Calculated properties

| Crystal | Case | Method | Remark | in-plane surface stress τ in the direction of the 10.17 Å cell vector (positive in tension) [N/m] | Surface stress τ transverse to the 10.17 Å unit-cell edge (τ > 0 tensile) [N/m] | Absolute in-plane shear surface stress parallel to the 10.17 Å cell edge [N/m] |
|---|---|---|---|---|---|---|
| a free-standing (010) film of 6 cation layers cut from polar orthorhombic (Pca21) ZrO2 | polar axis c, 2×1 cell, bare | r2SCAN+rVV10 | not checked against measurements | -1.41 | 0.53 | 3.00 |